First-principles data

At the hybrid DFT (HSE06) level, trigonal ordered Cd0.375Hg0.25Zn0.375S (P3m1, No. 156) (external pressure of 4.5 GPa) shows a change in cell volume of -6.071 %.

At the DFT (r2SCAN) level, rhombohedral NaBa2AgBr6 (R3, No. 146) (external pressure of 1 GPa) shows a change in cell volume of -6.120 %.

At the r²SCAN+D3(BJ) level, hexagonal ordered Ge0.5Si0.5C (P-6m2, No. 187) (external pressure of 6 GPa) shows a change in cell volume of -12.71 %.

At the r²SCAN+D3(BJ) level, rhombohedral HfSnPtSe6 (R3, No. 146) (external pressure of 1.5 GPa) shows a change in cell volume of -4.571 %.

According to DFT (r2SCAN), rhombohedral In4Al4NAs7 (R3m, No. 160) (external pressure of 3 GPa) has a change in cell volume of -3.844 %.

According to DFT (r2SCAN), hexagonal titanium arsenide (P63/mmc, No. 194) (external pressure of 7.5 GPa) has a change in cell volume of -5.172 %.

At the DFT (PBEsol) level, tetragonal Fe3CoMn2 (P4/mmm, No. 123) (external pressure of 2.5 GPa) (remark: doubtful) shows a change in cell volume of -1.123 %.

At the DFT (r2SCAN) level, tetragonal ordered BeSe0.25Te0.75 (P-4m2, No. 115) (external pressure of 6 GPa) shows a change in cell volume of -7.735 %.

At the DFT (r2SCAN) level, tetragonal magnesium boron nitride (P4/mmm, No. 123) (external pressure of 5 GPa) shows a change in cell volume of -3.595 %.

At the DFT (r2SCAN) level, wurtzite CdSe (P63mc) (at 1 GPa) shows a change in cell volume of -1.831 %.

According to DFT (r2SCAN), tetragonal La2Pd2PBiO2 (P4mm, No. 99) (external pressure of 5 GPa) has a change in cell volume of -5.690 %.

At the DFT (r2SCAN) level, trigonal ordered In0.25Al0.75N (P3m1, No. 156) (external pressure of 4 GPa) shows a change in cell volume of -2.023 %.